HSE predicts that Na₂SrPuF₈ [I4̄m2] has a calculated band gap of 3.91 eV.